First-principles data

Calculations on the band of the O-H stretch of weakly hydrogen-bonded OH bonded to Si (the lower in wavenumber of 2 such; 2 modes per cell) at the reacting site before the step O-H* + MoCl5 → O-MoCl4* + HCl on α-cristobalite SiO2(101) with 4.9 single silanols per nm² (1.6 nm² cell) with rev-vdW-DF2 yield a mean length of the stretching bonds of 0.981 Å. Calculations on $\mathrm{Ir_{Zr}}$ in monoclinic ZrO$_{2}$ (charge 0, spin 1/2, about C1 symmetry, nucleus: Zr with 7 O at 2.05 to 2.26 Å, 3.2 Å from the atom with the most spin) with DFT-HSE06 yield a net spin on the atom (in its Voronoi cell) of 0.002 electrons, a net s spin on the atom (in its PAW sphere) of 0.002 electrons and a net p spin on the atom (in its PAW sphere) of 0.001 electrons. With RPBE//rev-vdW-DF2, we obtain for the reaction Ir(EtCp)(chd)* → Ir(chd)* + (EtCp)* on Ir(111) precovered with 5.0 O per nm² (1.61 nm² cell, chd: 1,3-cyclohexadiene) (remark: any barrier to entering the layer is left out; DFT didn't follow the whole path) an energy of the transition state relative to the gas-phase reactant of 2.07 eV. With r2SCAN+rVV10, we obtain for polar orthorhombic (Pca21) Hf$_{0.5}$Zr$_{0.5}$O$_{2}$ with Ag on 6.25% of the cation sites and compensating vacancies on 4.69% of the O sites (zero stress, single Hf$_{15}$Zr$_{15}$Ag$_{2}$O$_{61}$ SQS, single domain, axis 1 ∥ long axis, axis 3 ∥ P (fluorite reference)) (remark: not checked against measurements) a piezoelectric constant d31 of 4.0 pm/V, a piezoelectric constant d32 of -4.9 pm/V, a piezoelectric constant d15 of 3.8 pm/V and a piezoelectric constant d24 of 12.9 pm/V.